DFT results

Task: estimate the r2SCAN result for tetragonal Pb2VO4 in I4/mmm, tetragonal.
Answer: formation enthalpy -1.78 eV atom⁻¹